Computed values

initially bare Ni(111), after adsorbing 28.9 H per nm², 0.62 nm² cell | r2SCAN+rVV10 (remark: from a provisional projection) | mean H-Ni ICOHP (added H bonded to 3 Ni, in an hcp hollow) -1.61 eV | mean H-Ni bond order ICOBI (added H bonded to 3 Ni, in an hcp hollow) 0.22